First-principles data

NH2 on an initially clean (100) surface of TaC, adsorbed without dissociation, 0.78/nm² by vdW-DF2 -> shortest adsorbate–surface N–Ta distance 2.03 Å